HfTi3O5 [Cc] by r2SCAN+U -> site magnetic moment (max.) 1.18 Bohr magnetons, μ_0M_s 0.00 T
MgNiFeSnSe4 [Pc] by r2SCAN+rVV10 (remark: the magnetic order is undecided) -> site magnetic moment (max.) 3.27 Bohr magnetons, μ_0M_s 0.00 T, modulus of the electron spin polarization P(EF) 0.00 %
Cu5Co4Se8 [P-4m2] by r²SCAN -> site magnetic moment (max.) 2.24 Bohr magnetons, μ_0M_s 0.10 T, modulus of the electron spin polarization P(EF) 26 %, magnetic energy difference ΔE = E_other − EFM (lowest-energy other order) -138.6 meV per magnetic atom
Sn3VO5 [P21/c] by r²SCAN -> site magnetic moment (max.) 1.45 Bohr magnetons, μ_0M_s 0.00 T, magnetic energy difference ΔE = E_other − EFM (lowest-energy other order) -22 meV per magnetic atom
Zr3Mo2Co2Si2 [P21/m] by r²SCAN (remark: the magnetic order is undecided) -> site magnetic moment (max.) 1.30 Bohr magnetons, μ_0M_s 0.18 T, modulus of the electron spin polarization P(EF) 1 %, magnetic energy difference ΔE = E_other − EFM (lowest-energy other order) 0.0 meV per magnetic atom
Mg5CrAs4 [Pm] by r2SCAN+rVV10 -> site magnetic moment (max.) 3.50 Bohr magnetons, μ_0M_s 0.23 T, modulus of the electron spin polarization P(EF) 100 %, magnetic energy difference ΔE = E_other − EFM (lowest-energy other order) 14.8 meV per magnetic atom
Sr4NiO5 [R-3m] by r2SCAN+U (remark: the magnetic order is undecided) -> site magnetic moment (max.) 1.70 Bohr magnetons, μ_0M_s 0.15 T, magnetic energy difference ΔE = E_other − EFM (lowest-energy other order) 0.0 meV per magnetic atom
Mn2Pt4ZnGa [P4/mmm] by r²SCAN -> site magnetic moment (max.) 4.04 Bohr magnetons, μ_0M_s 0.88 T, modulus of the electron spin polarization P(EF) 10 %, magnetic energy difference ΔE = E_other − EFM (lowest-energy other order) 5 meV per magnetic atom